Calculated properties

Formula; Space group; System; Functional; Remark; Result
ScPtNiSn; F-43m, No. 216; Zr at the Sc position (Zr_Sc), 1 in every 8 substituted; HSE12s; -; density of states within about 0.4 eV of the Fermi level 0.374 states/eV per atom
Sr2Ag3In6; P31m; neutral In vacancy (10-fold site), 33-atom cell; GGA-PBEsol; -; density of states within about 0.4 eV of the Fermi level 0.463 states/eV per atom
ZrTiGe; I4/mmm, No. 139; W at the Ti position (W_Ti), 1 in every 10 substituted; rev-vdW-DF2; -; density of states within about 0.4 eV of the Fermi level 0.853 states/eV per atom
NbMoAs2; Pc, No. 7; -; LDA; -; density of states within about 0.4 eV of the Fermi level 0.527 states/eV per atom
Co4N; Pm-3m, No. 221; C at the N position (C_N), 1 in every 8 substituted; r²SCAN; -; "density of states within about 0.4 eV of the Fermi level 0.888 states/eV per atom; spin polarisation near the Fermi level -75.79 %; net spin moment of the cell 54.39 μB; largest spin moment on one atom 2.115 μB"
AgGa7; Fm-3m, No. 225; -; r²SCAN; doubtful; density of states within about 0.4 eV of the Fermi level 0.363 states/eV per atom
TaRu3Co2Al4; Amm2, No. 38; neutral vacancy on the Co sublattice (V_Co) (next to 8 Al, 4 Co and 2 Ru), simulation box of 40 atoms; GGA-PBEsol; -; "density of states within about 0.4 eV of the Fermi level 0.425 states/eV per atom; net spin moment of the cell 0.000 μB; largest spin moment on one atom 0.000 μB"
Sn2GeSi; P6_3mc, No. 186; -; GGA-PBEsol; -; density of states within about 0.4 eV of the Fermi level 0.243 states/eV per atom
Ti3WRu4; R-3m, No. 166; neutral Ru-on-Ti antisite (Ru_Ti) (site 2 of 2), simulation box of 32 atoms; r²SCAN; -; density of states within about 0.4 eV of the Fermi level 0.615 states/eV per atom
Mg3AgIn12; P4/mmm, No. 123; neutral Ag-on-Mg antisite (Ag_Mg) (site 2 of 2), simulation box of 32 atoms; HSE06; -; density of states within about 0.4 eV of the Fermi level 0.373 states/eV per atom
Ir7Al; Fm-3m, No. 225; Sn at the Al position (Sn_Al), 1 in every 4 substituted; HSE06; -; density of states within about 0.4 eV of the Fermi level 0.548 states/eV per atom
Ti2Ir2Au; P4/mbm; -; r²SCAN; -; density of states within about 0.4 eV of the Fermi level 0.555 states/eV per atom
LaRh6Ge3As; P-6m2, No. 187; Pb at the Ge position (Pb_Ge), 1 in every 9 substituted; r2SCAN+SOC; -; density of states within about 0.4 eV of the Fermi level 0.391 states/eV per atom
Hf3TiN4; P4/mmm, No. 123; O at the N position (O_N) (next to 2 Hf and 4 Ti), 1 in every 16 substituted; vdW-DF2; -; density of states within about 0.4 eV of the Fermi level 0.410 states/eV per atom
Sr2Au4ZnAl3; P-4m2, No. 115; -; LDA; -; density of states within about 0.4 eV of the Fermi level 0.502 states/eV per atom
Ta8NiPt3; P422; -; vdW-DF-cx; -; "density of states within about 0.4 eV of the Fermi level 0.789 states/eV per atom; energy of mixing from Ta2Ni and Ta2Pt in the I4/mcm structure -0.926 meV/atom"
ZrTi6Sn4; R-3m, No. 166; neutral vacancy on the Sn sublattice (V_Sn) (10-fold site), simulation box of 33 atoms; r²SCAN; -; density of states within about 0.4 eV of the Fermi level 1.024 states/eV per atom
Mg6GaO8; Fm-3m; -; GGA-PBEsol; -; density of states within about 0.4 eV of the Fermi level 0.556 states/eV per atom
Sr2MgZn4Si3; P-4m2; neutral Sr vacancy, 30-atom cell; HSE06; -; density of states within about 0.4 eV of the Fermi level 0.246 states/eV per atom
Ba2GeTe5; Cm, No. 8; -; MS1; -; density of states within about 0.4 eV of the Fermi level 0.134 states/eV per atom
MgAu6Zn5; C2/m, No. 12; neutral vacancy on the Zn sublattice (V_Zn) (site 3 of 3), simulation box of 24 atoms; r²SCAN; doubtful; density of states within about 0.4 eV of the Fermi level 0.238 states/eV per atom
IrRhIn2; P4/mmm, No. 123; neutral In-on-Rh antisite (In_Rh), simulation box of 32 atoms; r²SCAN; -; density of states within about 0.4 eV of the Fermi level 0.457 states/eV per atom
Cr2TiNbN4; P1, No. 1; -; GGA-PBEsol; -; "density of states within about 0.4 eV of the Fermi level 0.413 states/eV per atom; largest spin moment on one atom 2.064 μB"
LiRhGa2; Fm-3m, No. 225; Fe at the Rh position (Fe_Rh), 1 in every 8 substituted; HSE06; -; "density of states within about 0.4 eV of the Fermi level 0.304 states/eV per atom; spin polarisation near the Fermi level -3.32 %; largest spin moment on one atom 2.842 μB"
Zr7CN6; C2/m, No. 12; neutral vacancy on the Zr sublattice (V_Zr) (site 3 of 4), simulation box of 42 atoms; GAM; -; density of states within about 0.4 eV of the Fermi level 0.289 states/eV per atom
Ag4GeSb3; Pm-3m, No. 221; -; rMS-RPBEl; -; density of states within about 0.4 eV of the Fermi level 0.482 states/eV per atom
WTiSn2S8; C2/m; neutral H interstitial, 24-atom cell; LDA; -; density of states within about 0.4 eV of the Fermi level 0.396 states/eV per atom
Ti2Mn2Rh2GaAl; P-4m2; -; r²SCAN; doubtful: the cells may be in different spin or electronic states, so their differences needn't come from the stated change; "density of states within about 0.4 eV of the Fermi level 0.906 states/eV per atom; spin polarisation near the Fermi level -30.83 %; largest spin moment on one atom 2.995 μB"
MgHf3N; Cmcm, No. 63; -; r2SCAN+SOC; -; density of states within about 0.4 eV of the Fermi level 0.556 states/eV per atom
MoSi2-type Cr2Al; -; Lu at the Cr position (Lu_Cr), 1 in every 18 substituted; r²SCAN; -; density of states within about 0.4 eV of the Fermi level 0.726 states/eV per atom
Ga8N3P3Sb2; Cm, No. 8; -; r²SCAN; -; density of states within about 0.4 eV of the Fermi level 0.086 states/eV per atom
Tl2Fe3S4; C2/m; neutral Fe-on-Tl antisite, 36-atom cell; r2SCAN+rVV10; -; "density of states within about 0.4 eV of the Fermi level 0.444 states/eV per atom; spin polarisation near the Fermi level -23.55 %; net spin moment of the cell 48.9 μB; largest spin moment on one atom 3.406 μB"